[r²SCAN + T-matrix] 3C-SiC in #216, point defect Ba_{Si}, charge +2, 4 unpaired electrons (remark: not checked against measurements; the defect's scattering is probably a little low; a weak resonance can come from the cell's size; leaves out scattering by the defect's spin or reorientation): resonant phonon-scattering frequency = 3.1 THz